{"compound": "Mg4Zn3O7", "space_group": "Imm2", "method": "PBE", "formation energy from the elements [eV per atom]": -2.12}
{"compound": "Cd3F2Br2Cl2", "space_group": "No. 69", "system": "uniaxial strain ε = +2% along [010]", "method": "revPBE+D3", "mean atomic volume [Å³/atom]": 30.1}